Simulation summary

Compound; Symmetry; Functional; Remark; Result
ScY2Te2; P4/mbm; r2SCAN+rVV10; -; "⟨V_Bader⟩(Y) 18.6 Å3; ⟨V_Bader⟩(Sc) 21.1 Å3; ⟨V_Bader⟩(Te) 36.7 Å3"
AgPS3; P42/mnm; r2SCAN+rVV10; -; "shear modulus G 3.4 GPa; Young's modulus 9.6 GPa; Poisson ratio (ν) 0.42; mass per unit volume 3.35 g/cm3; bulk modulus (K) 13.1 GPa; universal anisotropy index A^U 14"
MoDyB4; Pbam; DFT-r2SCAN; -; "hole effective mass along c 0.23 m_0; hole effective mass along the a axis 0.60 m_0; b-axis hole effective mass 2.1 m_0"
Pt2YGeSi; P4/nmm; DFT-r2SCAN; -; "number of 4p electrons per germanium atom in filled states 2.8; occupied Ge 4p band center relative to the Fermi level -4.24 eV; number of 3p electrons per silicon atom in filled states 2.9; occupied Si 3p band center relative to the Fermi level -4.38 eV"
Ga2Pt9Rh; P4/mmm; DFT-r2SCAN; -; magnitude of the Rh spin magnetic moment with spin-orbit coupling 0.85 μB
C30H34O2; P-1; r2SCAN+rVV10; -; "elastic stiffness constant C44 5.4 GPa; elastic stiffness constant C55 8.6 GPa; elastic stiffness constant C66 3.5 GPa; elastic stiffness constant C14 0.3 GPa; elastic stiffness constant C15 -5.7 GPa; elastic stiffness constant C16 2.6 GPa"
Ga3Pd2RhMg3; P-62m; DFT-r2SCAN; -; "electric field gradient (EFG) Vzz at magnesium nuclei -0.63 ×10²¹ V/m²; EFG asymmetry parameter η at the Mg site 0.41; absolute value of the nuclear quadrupole coupling constant of magnesium 3.05 MHz; highest ν_NQR(Mg) 0.889 MHz; electric field gradient (EFG) Vzz at rhodium nuclei 4.61 ×10²¹ V/m²; EFG asymmetry parameter η at the Rh site 0.00"
SrZn2(AsO4)2; P21/c; DFT-r2SCAN; -; "valence-band hole effective mass at an angle of 2° to c 6.5 m_0; b-axis hole effective mass 37 m_0"
C10H6O6; C2/c; r2SCAN+rVV10; -; "valence-band hole effective mass at an angle of 15° to c 1.9 m_0; hole effective mass mh* at 15° from the (100) normal 9.8 m_0; b-axis hole effective mass 36 m_0"
RhSbO4; Imma; DFT-r2SCAN; -; "electric field gradient (EFG) Vzz at rhodium nuclei 3.41 ×10²¹ V/m²; EFG asymmetry parameter η at the Rh site 0.07; electric field gradient (EFG) Vzz at antimony nuclei -16.8 ×10²¹ V/m²; EFG asymmetry parameter η at the Sb site 0.61; absolute value of the nuclear quadrupole coupling constant of antimony 221 MHz; highest ν_NQR(Sb) 62.2 MHz"
CePb2KBr8; P2/m; r2SCAN+U; -; mean atomic volume 38 Å3/atom
Ba2O3H2; C2/m; r2SCAN+SOC; -; "spin-orbit-induced spin splitting in the valence band 0.00 meV; spin-splitting parameter α of the valence band 0.00 eV Å; spin splitting ΔCB 0.00 meV; spin-splitting parameter α of the conduction band 0.00 eV Å"
AlNaRbF6; P312; DFT-r2SCAN; -; mean atomic volume 17 Å3/atom
RhCuTe4; P2/m; r2SCAN+rVV10; metallic, and in good metals electrons carry most of the heat; "K/G 1.46; longitudinal elastic wave velocity (vl) 3.26 km/s; transverse elastic wave velocity vt 1.95 km/s; mean sound velocity vm 2.16 km/s; Debye temperature (ΘD) 220 K; κL,min 0.47 W/m·K"
Sn2Ba6N; P21/c; DFT-r2SCAN; -; number of interstitial electrons per formula unit 0.34
Ir5RhB4; C2/m; DFT-r2SCAN; -; "Rh 4d contribution to N(EF) in states per eV per Rh atom 0.55; Ir 5d contribution to N(EF) in states per eV per Ir atom 0.44; B 2p contribution to N(EF) in states per eV per B atom 0.067"
Cu4NiLa; P-6m2; DFT-r2SCAN; -; "elastic stiffness constant C11 170 GPa; elastic stiffness constant C12 89.2 GPa; elastic stiffness constant C13 84.8 GPa; elastic stiffness constant C33 204 GPa; elastic stiffness constant C44 36.8 GPa"
ordered FrBr0.25Cl0.75; Cmmm; r2SCAN+rVV10; -; "⟨V_Bader⟩(Fr) 45.4 Å3; ⟨V_Bader⟩(Br) 46.9 Å3; ⟨V_Bader⟩(Cl) 40.1 Å3"
NbMnCo4; F-43m; DFT-r2SCAN; -; "electric field gradient (EFG) Vzz at niobium nuclei 0.00 ×10²¹ V/m²; electric field gradient (EFG) Vzz at manganese nuclei 0.00 ×10²¹ V/m²; electric field gradient (EFG) Vzz at cobalt nuclei -5.44 ×10²¹ V/m²; EFG asymmetry parameter η at the Co site 0.00; absolute value of the nuclear quadrupole coupling constant of cobalt 55.3 MHz; highest ν_NQR(Co) 11.8 MHz"
Sn3CoY; Cmmm; DFT-r2SCAN; -; resistivity–mean free path product along the worst axis 39.5 ×10⁻¹⁶ Ω m²
La2ZrCo9; R-3m; DFT-r2SCAN; -; "plasma frequency ωp 2.80 eV; Fermi velocity vF (rms) 2.15 ×10⁵ m/s; ρ0λ product 17.4 ×10⁻¹⁶ Ω m²; lowest plasma frequency ωp 2.69 eV; ωp,max 3.00 eV; figure of merit ρλ along the optimal transport axis 17.2 ×10⁻¹⁶ Ω m²"
Nb6Mg3O11; P-3m1; GW (G0W0 from r2SCAN); -; calculated E_gap 1.2 eV
Al4Rh3Mn; Pmmm; DFT-r2SCAN; -; magnetic moment per atom 0.0 μ_B/atom
HfCuSn2; P4/nmm; DFT-r2SCAN; -; "⟨V_Bader⟩(Hf) 16.1 Å3; ⟨V_Bader⟩(Cu) 14.7 Å3; ⟨V_Bader⟩(Sn) 24.1 Å3"
Y6P2SeS3; C2/m; DFT-r2SCAN; -; "unscreened intraband plasma energy 4.12 eV; smallest eigenvalue of the unscreened plasma frequency tensor 3.53 eV; lowest plasmon energy ħω_pl 2.17 eV; above-plasmon transparency window width 0.27 eV; plasmonic FOM (−Re ε/Im ε) at 633 nm 1.5; αs (opaque sample) 40 %"
ZnRh4Fe3; R-3m; DFT-r2SCAN; -; "real relative permittivity (n² − k²) at 633 nm 3.7; ε2 at 633 nm 30"
AlAcSr2O5; I4/mcm; DFT-r2SCAN; -; "energy above the convex hull 6 meV/atom; atomization energy per atom 6.08 eV atom⁻¹; mass per unit volume 6.52 g/cm3; DFT+SOC formation energy -3.312 eV atom⁻¹"
BeK3F5; I4/mcm; DFT-r2SCAN; -; "⟨V_Bader⟩(K) 18.3 Å3; ⟨V_Bader⟩(Be) 1.3 Å3; ⟨V_Bader⟩(F) 15.7 Å3"
Ga2InSe4; P-42m; r2SCAN+rVV10; -; "unscreened intraband plasma energy 3.34 eV; lowest plasmon energy ħω_pl 1.31 eV; above-plasmon transparency window width 0.14 eV; αs (opaque sample) 68 %; daylight transmission at 10 nm thickness 91 %; hyperbolic bandwidth 0.00 eV"
Zn3Ni2Sc; P6/mmm; DFT-r2SCAN; -; "nearest-neighbour Zn–Zn distance 2.46 angstrom; nearest-neighbour Ni–Zn distance 2.47 angstrom; nearest-neighbour Sc–Ni distance 2.84 angstrom"
WTa4Ti2; P-1; DFT-r2SCAN; -; "L* 76; CIELAB red-green coordinate a* 4; CIE b* 2; metric chroma C*ab 4"
Mn2NpGe2; I4/mmm; DFT-r2SCAN; -; "elastic stiffness constant C11 143 GPa; elastic stiffness constant C12 45.6 GPa; elastic stiffness constant C13 50.1 GPa; elastic stiffness constant C33 157 GPa; elastic stiffness constant C44 70.7 GPa; elastic stiffness constant C66 69.2 GPa"